Calculated properties

## Co(iPr-amd)2 adsorbed on Co/Si-terminated CoSi(100) precovered with 0.6 iPr-amd per nm², 1.56 nm² cell, iPr-amd: N,N'-diisopropylacetamidinate
RPBE//rev-vdW-DF2 results
remark: the same calculation in rev-vdW-DF2 missed its lab check on clean surfaces; an adsorbed state may be short-lived; close to its periodic image, so may depend on the cell's size; may be bound too weakly, as this method favours another spin
change in adsorption energy from the clean surface (positive if weaker): 2.21 eV

## MoCl5 on Si-terminated tetragonal MoSi2(112) with 6.5 preadsorbed Cl atoms per nm², 1.24 nm² surface supercell
rev-vdW-DF2 results
remark: this method missed its lab check on clean surfaces; the surface itself rearranges; the layer rearranges into a higher form than its reference, and a lower one may exist; an adsorbed state may be short-lived; may include a further rebuilding of the surface; it binds differently on the clean surface
change in adsorption energy from the clean surface (positive if weaker): 2.31 eV

## O2* on Ru(10-15) at an EtCp precoverage of 1.8 nm⁻², 1.69 nm² surface supercell
rev-vdW-DF2 results
remark: this method missed its lab check on clean surfaces; an adsorbed state may be short-lived; it may split as it lands; the clean surface's cell may differ in width
change in adsorption energy from the clean surface (positive if weaker): 0.59 eV

## Co(tmeda)Cl2 adsorbed on Si-terminated CoSi2(111) precovered with 2.7 N(CH3)2 per nm², 1.49 nm² cell, tmeda: tetramethylethylenediamine
rev-vdW-DF2 results
remark: this method missed its lab check on clean surfaces; a bond is so stretched that an adsorbate may be little more than its pieces; includes a transfer of charge that depends on the cell, and is probably overstated; an adsorbed state may be short-lived; it binds differently on the clean surface
change in adsorption energy from the clean surface (positive if weaker): 0.60 eV

## SiH3CH3/CH3-covered δ-Ni2Si(100) (b < a < c, Ni-terminated, 7.6 CH3/nm²), 1.05 nm² surface supercell
optB88-vdW//rev-vdW-DF2 results
remark: the same calculation in rev-vdW-DF2 missed its lab check on clean surfaces; it may split as it lands; it binds differently on the clean surface
change in adsorption energy from the clean surface (positive if weaker): 1.34 eV

## CH3 on Mo(110) with 1.7 preadsorbed C6H6 per nm², 1.75 nm² surface supercell
RPBE//rev-vdW-DF2 results
remark: the same calculation in rev-vdW-DF2 missed its lab check on clean surfaces; the clean surface's cell may differ in width
change in adsorption energy from the clean surface (positive if weaker): 0.20 eV

## RhCl3 on Rh(111) with 9.9 preadsorbed O atoms per nm², 1.01 nm² surface supercell
r²SCAN+rVV10//rev-vdW-DF2 results
remark: the same calculation in rev-vdW-DF2 missed its lab check on clean surfaces; the layer rearranges into a higher form than its reference, and a lower one may exist; an adsorbed state may be short-lived; it may split as it lands; the search may have missed a lower arrangement of the layer; the slab's lower magnetic state isn't used
change in adsorption energy from the clean surface (positive if weaker): 2.55 eV

## AlH(CH3)2/Al3Ti(110) (Al termination, N(CH3)2 precoverage 3.6 nm⁻²), 1.4 nm² surface supercell
rev-vdW-DF2 results
remark: this method missed its lab check on clean surfaces; the layer rearranges into a higher form than its reference, and a lower one may exist; an adsorbed state may be short-lived; it may split as it lands; it binds differently on the clean surface
change in adsorption energy from the clean surface (positive if weaker): 0.33 eV

## IrCl3 on Ir(111) with 9.7 preadsorbed O atoms per nm², 1.03 nm² surface supercell
RPBE//rev-vdW-DF2 results
remark: the same calculation in rev-vdW-DF2 missed its lab check on clean surfaces; the layer rearranges into a higher form than its reference, and a lower one may exist; it may split as it lands; the search may have missed a lower arrangement of the layer
change in adsorption energy from the clean surface (positive if weaker): 2.20 eV

## AlI3 adsorbed on the mixed aluminum/iridium-terminated (110) face of IrAl already covered with 2.9 PF3 species per square nanometer, 1.02 nm² surface supercell
rev-vdW-DF2 results
remark: this method missed its lab check on clean surfaces; an adsorbed state may be short-lived; it may split as it lands
change in adsorption energy from the clean surface (positive if weaker): 0.53 eV

## AlI2_ad on the CoAl(110) facet terminated by both Al and Co and already bearing Cl adatoms at an areal density of 6.6 nm⁻², 0.91 nm² surface supercell
RPBE//rev-vdW-DF2 results
remark: the same calculation in rev-vdW-DF2 missed its lab check on clean surfaces; an adsorbed state may be short-lived; a bond is so stretched that an adsorbate may be little more than its pieces
change in adsorption energy from the clean surface (positive if weaker): 1.55 eV

## Ti(N(CH3)2)2Cl2 adsorbed on Al-terminated γ-TiAl(110) precovered with 7.3 Cl per nm², 1.37 nm² cell
rev-vdW-DF2 results
remark: this method missed its lab check on clean surfaces; the surface itself rearranges; the layer rearranges into a lower form than its reference; the layer has a lower arrangement that the search missed; the search may have missed a lower arrangement of the layer; may include a further rebuilding of the surface; the layer is metastable; it binds differently on the clean surface
change in adsorption energy from the clean surface (positive if weaker): 1.44 eV